According to r2SCAN, Mg on Zn's site next to a vacancy of Zn in wurtzite ZnO (P63mc) (charge -2) has a mean Bader charge on 2 Zn atoms at 3.9 Å from the defect centre of 1.27 e, a Bader partial charge q on one zinc atom lying 4.5 Å from the defect center of 1.27 e and a Bader partial charge q on one zinc atom lying 4.6 Å from the defect center of 1.27 e.